Simulation summary

Formula & Symmetry & measured & Method & Result \\
\hline
barium phosphide (Ba₃P₄) & Fdd2, no. 43 & - & r²SCAN & density 4.18 g/cm³; energy above competing phases -34 meV/atom; cohesive energy 3.98 eV/atom \\
CsCu2P & I41/amd & - & r2SCAN+rVV10 & density 4.58 g/cm³; energy above competing phases 83 meV/atom; cohesive energy 3.38 eV/atom \\
lithium calcium arsenide (LiCaAs) & Pnma, no. 62 & - & r²SCAN & density 3.30 g/cm³; energy above competing phases -81 meV/atom; cohesive energy 3.41 eV/atom \\
pilsenite (Bi4Te3) & R-3m & density 8.45 g/cm³ (pilsenite) & LDA & density 8.79 g/cm³; energy above competing phases 0 meV/atom \\